the gas-phase ion-pair formation e⁻ + MnBr(CO)5 → Mn(CO)5⁺ + Br⁻ + e⁻ | B2GP-PLYP-D3(BJ)//ωB97X-D3(BJ) (remark: not checked against measurements) | thermochemical onset at 0 K: 7.37 eV
gas-phase dissociative electron attachment e⁻ + GaCl2(Me-amd) → GaCl2 + Me-amd⁻, Me-amd: N,N'-dimethylacetamidinato | B2GP-PLYP-D3(BJ)//ωB97X-D3(BJ) (remark: not checked against measurements) | thermochemical onset at 0 K: 2.57 eV
gas-phase dissociative electron attachment e⁻ + GaMe2(GeH3) → GaMe2 + GeH3⁻ | r²SCAN-D4//ωB97X-D3(BJ) (remark: not checked against measurements) | thermochemical onset at 0 K: 1.19 eV
gas-phase dissociative electron attachment e⁻ + GeMe(NH2)3 → Ge(NH2)3 + CH3⁻ | PBE0-D3(BJ)//ωB97X-D3(BJ) (remark: not checked against measurements) | thermochemical onset at 0 K: 3.28 eV
gas-phase dissociative ionization e⁻ + Ru(allyl)Br(CO)3 → Ru(allyl)Br(CO)2⁺ + CO + 2 e⁻ | B2GP-PLYP-D3(BJ)//ωB97X-D3(BJ) (remark: not checked against measurements) | thermochemical onset at 0 K: 9.81 eV
gas-phase dissociative ionization e⁻ + Si(CH2tBu)(OMe)3 → Si(OMe)3⁺ + CH2tBu + 2 e⁻ | B2GP-PLYP-D3(BJ)//ωB97X-D3(BJ) (remark: not checked against measurements) | thermochemical onset at 0 K: 9.93 eV
the gas-phase dissociative ionization e⁻ + GeH3(iBu) → GeH3 + iBu⁺ (rearranged) + 2 e⁻ | ωB97M-V//ωB97X-D3(BJ) (remark: not checked against measurements) | thermochemical onset at 0 K: 9.54 eV
the gas-phase dissociative electron attachment e⁻ + CBr2 → CBr + Br⁻ | ωB97M-V//ωB97X-D3(BJ) (remark: not checked against measurements) | thermochemical onset at 0 K: -0.60 eV
gas-phase ion-pair formation e⁻ + GeMe3(SiCl3) → GeMe2(SiCl3)⁺ + CH3⁻ + e⁻ | ωB97M-V//ωB97X-D3(BJ) (remark: not checked against measurements) | thermochemical onset at 0 K: 10.12 eV
Ru(CO)$_3$⁻ formation through loss of neutral PH$_3$ in DEA to gaseous Ru(CO)$_3$(PH$_3$) | r²SCAN-D4//ωB97X-D3(BJ) (remark: not checked against measurements) | thermochemical onset at 0 K: -0.40 eV
the gas-phase dissociative ionization e⁻ + Mg(OAc)2 → Mg(OAc) + OAc⁺ (rearranged) + 2 e⁻ | r²SCAN-D4//ωB97X-D3(BJ) (remark: not checked against measurements) | thermochemical onset at 0 K: 13.19 eV
gas-phase ion-pair formation e⁻ + Nb(NEt2) → Nb⁻ + NEt2⁺ (rearranged) + e⁻ | CCSD(T)//ωB97X-D3(BJ) (remark: not checked against measurements; an atom's spin-orbit lowering may be too small) | thermochemical onset at 0 K: 7.81 eV
gas-phase dissociative ionization e⁻ + GaMe(NHtBu) → GaMe + NHtBu⁺ (rearranged) + 2 e⁻ | B2GP-PLYP-D3(BJ)//ωB97X-D3(BJ) (remark: not checked against measurements) | thermochemical onset at 0 K: 6.87 eV
the gas-phase dissociative electron attachment e⁻ + AlCl(NMe2) → Al(NMe2) + Cl⁻ | ωB97M-V//ωB97X-D3(BJ) (remark: not checked against measurements) | thermochemical onset at 0 K: -0.40 eV
gas-phase ion-pair formation e⁻ + InMe2Br → InMeBr⁺ + CH3⁻ + e⁻ | r²SCAN-D4//ωB97X-D3(BJ) (remark: not checked against measurements) | thermochemical onset at 0 K: 9.41 eV
gas-phase DEA reaction PHF$_2$ + e⁻ → PF$_2$ + H⁻ | PBE0-D3(BJ)//ωB97X-D3(BJ) (remark: not checked against measurements) | thermochemical onset at 0 K: 2.41 eV
gas-phase dissociative ionization e⁻ + Al(nPr)Cl2 → Al(nPr)Cl⁺ + Cl + 2 e⁻ | r²SCAN-D4//ωB97X-D3(BJ) (remark: not checked against measurements) | thermochemical onset at 0 K: 11.64 eV
gas-phase dissociative electron attachment e⁻ + C2HF3 → CF2=CH + F⁻, parent molecule: trifluoroethylene | r²SCAN-D4//ωB97X-D3(BJ) (remark: not checked against measurements) | thermochemical onset at 0 K: 1.70 eV
appearance of I⁺ from gaseous SiBrI$_2$ under electron impact (co-products: SiBrI + 2 e⁻) | r²SCAN-D4//ωB97X-D3(BJ) (remark: not checked against measurements) | thermochemical onset at 0 K: 12.15 eV
gas-phase dissociative ionization e⁻ + SnMe(vinyl) → Sn(vinyl) + CH3⁺ + 2 e⁻ | r²SCAN-D4//ωB97X-D3(BJ) (remark: not checked against measurements) | thermochemical onset at 0 K: 12.33 eV
BCl$_2$⁻ formation through loss of neutral AsH$_3$ in DEA to gaseous BCl$_2$(AsH$_3$) | B2GP-PLYP-D3(BJ)//ωB97X-D3(BJ) (remark: not checked against measurements) | thermochemical onset at 0 K: -0.80 eV
the gas-phase dissociative ionization e⁻ + TiCpCl2 → TiCpCl⁺ + Cl + 2 e⁻ | PBE0-D3(BJ)//ωB97X-D3(BJ) (remark: not checked against measurements) | thermochemical onset at 0 K: 11.15 eV
the gas-phase dissociative ionization e⁻ + Fe(NO)2 → Fe(NO)⁺ + NO + 2 e⁻ | B2GP-PLYP-D3(BJ)//ωB97X-D3(BJ) (remark: not checked against measurements) | thermochemical onset at 0 K: 9.42 eV
the gas-phase dissociative ionization e⁻ + TiCl3Br → TiCl2Br⁺ + Cl + 2 e⁻ | PBE0-D3(BJ)//ωB97X-D3(BJ) (remark: not checked against measurements) | thermochemical onset at 0 K: 12.67 eV